DFT results

Al3Ga2Sb2As3 (space group Cm) by PET-OMAD-S (machine-learned potential) → cell volume per atom 25 Å³/atom